Calculated properties

Calculations on the (110) surface of Co2NiAg in P4mm (5.5 Å film) with GAM (remark: doubtful: it includes the strain energy of another functional's geometry) yield a surface formation energy of 1.50 J/m^2.

Calculations on the (110) surface of Ga2PSb in I-42d (4.1 Å film) with HISS (remark: doubtful: it includes the strain energy of another functional's geometry) yield a surface formation energy of 0.56 J/m^2.

Calculations on the (0001) surface of TaW2Mo2 in R-3m (13.7 Å film) with r2SCAN+SOC yield a surface formation energy of 3.28 J/m^2.

With DFT-r2SCAN, we obtain for the (100) surface of La6PtZn5 in Cmmm (7.8 Å film) a surface formation energy of 0.85 J/m^2.

Calculations on the (100) surface of paramontroseite vanadium dioxide (18.5 Å film) with DFT-HSE06 (remark: doubtful: it includes the strain energy of another functional's geometry) yield a surface formation energy of 0.62 J/m^2.

Calculations on the (100) surface of Zr2Te in C2/m (22.8 Å film) with vdW-DF3-opt1 (remark: doubtful: it includes the strain energy of another functional's geometry) yield a surface formation energy of 0.95 J/m^2.

Calculations on the (010) surface of Ti2VSi2Ge in Cmmm (6.4 Å film) with DFT-PBEsol yield a surface formation energy of 1.31 J/m^2.

Calculations on the (10-10) surface of Pb2CdSe2Te in P-3m1 (11.1 Å film) with MACE-MPA-0 (machine-learned potential) yield a surface formation energy of 0.25 J/m^2.

With DFT-PBEsol, we obtain for the (010) surface of La3Pt3Ge in P-1 (10.9 Å film) a surface formation energy of 0.87 J/m^2.

With DFT-r2SCAN, we obtain for the (110) surface of Zr4AuIn3 in P4/mmm (6.6 Å film) a surface formation energy of 1.39 J/m^2.

With HSE12s, we obtain for the (001) surface of V4W5 in C2/m (6.5 Å film) (remark: doubtful: it includes the strain energy of another functional's geometry) a surface formation energy of 3.97 J/m^2.

With DFT-PBEsol, we obtain for the (10-11) surface of Fe3AlGe in R-3m (12.6 Å film) a surface formation energy of 2.12 J/m^2.